{"formula": "C19H13BF2N2O2", "sg": "No. 9", "xc": "r2SCAN+rVV10 shifted to the HSE06 gap", "refractive index at 589 nm at 23° to the c axis": 1.76, "refractive index n at 13° from [100] (λ = 589 nm)": 2.60, "refractive index for 589 nm light polarised parallel to the b-axis": 2.71}
{"formula": "Na17Ba14CaN6", "sg": "P-1", "xc": "r2SCAN", "ΔEf [eV/atom]": -0.3}